Computed values

| Formula | Space group | Method | Bulk elastic modulus [GPa] |
|---|---|---|---|
| orthorhombic Fe₂CoPt | Pmmm, No. 47 | EAM (force field) | 170 |
| monoclinic ordered Ge₀.₃Si₀.₇ | Cm, No. 8 | Tersoff (force field) | 91 |